## Ag₃MgLi (space group P2₁/m, #11)
r²SCAN, from the Fermi surface results
mean plasma frequency: 6.99 eV

## Ta₅B₆ (space group Cmmm, #65)
r²SCAN, from the Fermi surface results
mean plasma frequency: 5.25 eV